Crystal  Case  Theory  Remark  Activation barrier (from the adsorbed state) [eV]  Transition-state energy (relative to the separated reactants) [eV]  Reverse barrier (from the adsorbed products) [eV]
(0001) face of β-Si3N4 bearing 6.0 NH2 and 6.0 NH per 100 Å²  reaction N-H* + Al(NMe2)3 → N-Al(NMe2)2* + HNMe2 (first ligand exchange), 1.50 nm² cell  HSE06-D3(BJ)//r2SCAN+rVV10  r2SCAN+rVV10 missed its lab check on barriers  0.60  -0.86  1.09